First-principles data

formula, space group, case, measured, theory, remark, result
NbMo3S7Se, Pm, -, -, rVV10, doubtful, density of states within about 0.4 eV of the Fermi level 0.299 states/eV per atom
Ti5Si3N, "P6_3/mcm, no. 193", "neutral antisite N on the Si sublattice (N_{Si}), 36-atom supercell", -, PBEsol, -, density of states within about 0.4 eV of the Fermi level 0.533 states/eV per atom
La2SbBr2, "P-3m1, no. 164", -, -, vdW-DF2, -, density of states within about 0.4 eV of the Fermi level 0.553 states/eV per atom
Mg6Rh2Pt, "P-3m1, no. 164", "Ir atom occupying a Pt lattice site (Ir_{Pt}), 1/4 substitution", -, r2SCAN+SOC, -, density of states within about 0.4 eV of the Fermi level 0.289 states/eV per atom
YRh2Sn, I4/mmm, "Al substituting for Sn, 1 in 8", -, PBEsol, -, density of states within about 0.4 eV of the Fermi level 0.419 states/eV per atom
Ir2Cu3Al3, P3m1, -, -, vdW-DF, -, density of states within about 0.4 eV of the Fermi level 0.366 states/eV per atom
In6GaBi, "P4/mmm, no. 123", "Pb atom occupying an In lattice site (Pb_{In}) (next to 4 Ga and 8 In), 1/24 substitution", -, PBEsol, -, density of states within about 0.4 eV of the Fermi level 0.476 states/eV per atom
MgIrZn2, I4/mmm, "Pt substituting for Ir, 1 in 9", -, PBEsol, -, density of states within about 0.4 eV of the Fermi level 0.341 states/eV per atom
Fe5Co3B8, "Pmm2, no. 25", "Mn atom occupying a Fe lattice site (Mn_{Fe}) (site 2 of 5), Mn doping level: 20%", -, optB86b-vdW, -, density of states within about 0.4 eV of the Fermi level 0.674 states/eV per atom; spin polarisation near the Fermi level -22.06 %; net spin moment of the cell 5.133 μB; largest spin moment on one atom 1.613 μB
Pd3AgSe6, "R3, no. 146", "Te atom occupying a Se lattice site (Te_{Se}) (site 1 of 2), 1/24 substitution", -, HSE12, doubtful, density of states within about 0.4 eV of the Fermi level 0.296 states/eV per atom
VCoNi3Si7, Amm2, "As substituting for Si (site 3 of 5), 1 in 14", -, LDA, -, density of states within about 0.4 eV of the Fermi level 0.458 states/eV per atom
Sc3In2Te6, C2/m, "Cd substituting for In, 1 in 6", -, SOGGA11, -, density of states within about 0.4 eV of the Fermi level 0.232 states/eV per atom
SbVO4, "I4_1md, no. 109", "neutral O monovacancy (v_{O}) (next to 2 Sb and 1 V), 24-atom supercell", -, PBEsol, -, density of states within about 0.4 eV of the Fermi level 0.311 states/eV per atom; spin polarisation near the Fermi level 87.14 %; net spin moment of the cell 5.997 μB; largest spin moment on one atom 1.401 μB
ScZnGa5, "P4/mmm, no. 123", "neutral B interstitial (B_{i}), 28-atom supercell", -, r2SCAN, -, density of states within about 0.4 eV of the Fermi level 0.334 states/eV per atom
MoSi, "P4/nmm, no. 129", -, -, PBEsol, -, density of states within about 0.4 eV of the Fermi level 0.360 states/eV per atom
Mg4PdAg2Sn, "R-3m, no. 166", "neutral Ag monovacancy (V_{Ag}), 32-atom supercell", -, r2SCAN, -, density of states within about 0.4 eV of the Fermi level 0.275 states/eV per atom
Co2AlSi2, "P-3m1, no. 164", "As atom occupying a Co lattice site (As_{Co}), As doping level: 16.7%", -, optB88-vdW, -, density of states within about 0.4 eV of the Fermi level 0.349 states/eV per atom
AuBiAs, "P2_13, no. 198", "neutral interstitial Bi (Bi_{i}), 24-atom supercell", -, HSE06, -, density of states within about 0.4 eV of the Fermi level 0.321 states/eV per atom
L12 MnNi3, Pm-3m, -, "ordered moment 3.2 μB (for Mn, ordered alloy)", HSE06, -, density of states within about 0.4 eV of the Fermi level 0.373 states/eV per atom; spin polarisation near the Fermi level -41.12 %; largest spin moment on one atom 3.953 μB
Ba3AlO5, "I4/mcm, no. 140", -, -, GAM, -, density of states within about 0.4 eV of the Fermi level 0.866 states/eV per atom
Nb4C2SiGe, P-6m2, -, -, HSE06, -, density of states within about 0.4 eV of the Fermi level 0.301 states/eV per atom
IrAl2O6, "P4_2/mnm, no. 136", -, -, BLYP, -, density of states within about 0.4 eV of the Fermi level 0.411 states/eV per atom
TaCo2Al, "Fm-3m, no. 225", "Ru atom occupying a Co lattice site (Ru_{Co}), 1/16 substitution", -, MS-PBEl, -, density of states within about 0.4 eV of the Fermi level 0.227 states/eV per atom; spin polarisation near the Fermi level 98.15 %; net spin moment of the cell 15 μB; largest spin moment on one atom 1.197 μB
enargite (Cu3AsS4), -, "I atom occupying a S lattice site (I_{S}) (site 2 of 3), 1/16 substitution", -, PBEsol, -, density of states within about 0.4 eV of the Fermi level 0.401 states/eV per atom
Nb2NiAl3, "P6_3/mmc, no. 194", "neutral Al monovacancy (V_{Al}), 36-atom supercell", -, r2SCAN+rVV10, -, density of states within about 0.4 eV of the Fermi level 0.578 states/eV per atom
Ti4NbAl5, Cm, "Cd substituting for Al (next to 6 Al, 2 Nb and 4 Ti), 1 in 15", -, r2SCAN, -, density of states within about 0.4 eV of the Fermi level 0.713 states/eV per atom
NpAl4, "C2/c, no. 15", "Zn atom occupying an Al lattice site (Zn_{Al}) (12-fold site), 1/24 substitution", -, BEEF-vdW, not the ground state, density of states within about 0.4 eV of the Fermi level 1.146 states/eV per atom; spin polarisation near the Fermi level 62.08 %; net spin moment of the cell 24.76 μB; largest spin moment on one atom 3.746 μB
Nb2CuC, "P6_3/mmc, no. 194", "W atom occupying a Nb lattice site (W_{Nb}), 1/16 substitution", -, HSE12, -, density of states within about 0.4 eV of the Fermi level 0.442 states/eV per atom
Mg2La, "P6_3/mmc, no. 194", "Cd atom occupying a Mg lattice site (Cd_{Mg}) (site 1 of 2), 1/24 substitution", -, r2SCAN+SOC, -, density of states within about 0.4 eV of the Fermi level 0.960 states/eV per atom
Ti3Ta2C4, "C2/m, no. 12", "Mo atom occupying a Ta lattice site (Mo_{Ta}), 1/6 substitution", -, r2SCAN, -, density of states within about 0.4 eV of the Fermi level 0.327 states/eV per atom
Ta2Nb2VN5, "P-6m2, no. 187", "neutral Nb monovacancy (v_{Nb}), 40-atom supercell", -, HSE06, -, density of states within about 0.4 eV of the Fermi level 0.138 states/eV per atom
Sc3Cu, Immm, "neutral Sc interstitial, 36-atom cell", -, SG4, -, density of states within about 0.4 eV of the Fermi level 1.274 states/eV per atom